Simulation summary

Calculations on Au substituting for Cd (site 2 of 2) in Cd5HgSe6 in P31m (1 in 15) with DFT (r2SCAN) (remark: doubtful: it includes the strain energy of another functional's geometry) yield a substitution energy E_sub of 2.45 eV.
With vdW-DF2, we obtain for a Cs dopant on a Ba site in Ba1 Ga1 Zn1 in P63/mmc (on 1 of 8 sublattice sites) (remark: doubtful: it includes the strain energy of another functional's geometry) a substitution energy E_sub of 1.24 eV.
With DFT (r2SCAN), we obtain for Pb substituting for Sn (site 2 of 2) in MgSn4Te5 in C2/m (1 in 12) (remark: doubtful: it includes the strain energy of another functional's geometry) a substitution energy E_sub of -0.50 eV.
With vdW-DF-cx, we obtain for an Al dopant on a Ga site in ordered Ba0.5Ca0.5ZnGa in P-3m1 (on 1 of 8 sublattice sites) (remark: doubtful: it includes the strain energy of another functional's geometry) a substitution energy E_sub of 0.46 eV.
Calculations on a Li dopant on an Ag site (next to 12 Ag) in Ag5 Zr1 in C2/m (on 1 of 30 sublattice sites) with DFT (r2SCAN) yield a substitution energy E_sub of -0.59 eV.
Calculations on Pb substituting for As in LiRaAgAs2 in I-4m2 (1 in 10) with hybrid DFT (HSE06) yield a substitution energy E_sub of 1.22 eV.
With hybrid DFT (HSE06), we obtain for a Sb dopant on a Se site in Np1 O1 Se1 in P4/nmm (on 1 of 8 sublattice sites) (remark: doubtful: it includes the strain energy of another functional's geometry) a substitution energy E_sub of -1.29 eV.
With hybrid DFT (HSE06), we obtain for a Cu dopant on a Pt site in Au1 Pt2 Sc3 in P4/mmm (on 1 of 8 sublattice sites) a substitution energy E_sub of 1.92 eV.
Calculations on a Pd dopant on an Au site (site 2 of 2) in Au2 Rh1 Sc1 in I-4m2 (on 1 of 16 sublattice sites) with DFT (r2SCAN) yield a substitution energy E_sub of -0.03 eV.
Calculations on a Ga dopant on a Sn site in stannite Cu2HgSnS4 (on 1 of 4 sublattice sites) with hybrid DFT (HSE06) (remark: doubtful: it includes the strain energy of another functional's geometry) yield a substitution energy E_sub of -0.20 eV.
Calculations on a Si dopant on a Sn site in L12 Pd3Sn in Pm-3m (on 1 of 8 sublattice sites) with MS1 (remark: doubtful: it includes the strain energy of another functional's geometry) yield a substitution energy E_sub of 0.72 eV.
Calculations on a Cd dopant on a Cu site in Cu1 Pd1 Sn4 in Fmmm (on 1 of 4 sublattice sites) with DFT-LDA (remark: doubtful: it includes the strain energy of another functional's geometry) yield a substitution energy E_sub of -0.11 eV.
With r2SCAN+SOC, we obtain for an Ag dopant on a Zn site (9-fold site) in Pt2 Sn2 Zn3 in P63/mmc (on 1 of 18 sublattice sites) (remark: doubtful: it includes the strain energy of another functional's geometry) a substitution energy E_sub of 0.85 eV.
Calculations on a Sn dopant on a Ge site in Fe1 Ge1 Y1 in I4/mmm (on 1 of 10 sublattice sites) with DFT (r2SCAN) (remark: doubtful: it relaxed to a cell whose proportions differ from the given one's by over 8%) yield a substitution energy E_sub of 0.76 eV.
Calculations on a K dopant on a Ti site in Ti2C (dititanium carbide) in I41/amd (on 1 of 16 sublattice sites) with DFT (r2SCAN) (remark: doubtful: it includes the strain energy of another functional's geometry) yield a substitution energy E_sub of 5.96 eV.
Calculations on a Si dopant on a Ge site in Bi1 C2 Ge1 Hf4 in P-6m2 (on 1 of 4 sublattice sites) with DFT (PBEsol) yield a substitution energy E_sub of 0.18 eV.